Computed values

formula	case	method	remark	fraction of the band's vibrational character from the assigned motion [%]
hydroxylated α-cristobalite SiO2(101) (single silanols, 4.9 OH/nm²)	band of the torsion of OH bonded to Si (mixed with the bend of OH bonded to Hf; one mode per cell) at the reacting site after the step O-Hf(C5H5)(OH)2* + H2O → O-Hf(OH)3* + CpH (earlier: HfCp(NMe2)3 binds at O-H and loses NMe2 as HNMe2, then H2O replaces the grafted group's NMe2 with OH, releasing HNMe2 (twice)), 1.6 nm² cell	r2SCAN+rVV10	the product may have lower forms	64